Computed values

Q: What does MACE-MPA-0 (machine-learned potential) give for the Si<sub>Al</sub> defect in Sc<sub>5</sub>In<sub>2</sub>Al intermetallic (space group Fmmm) (1 out of 4) (remark: doubtful: it relaxed to a cell whose proportions differ from the given one's by over 8%)?
A: The substitution energy is -0.19 eV.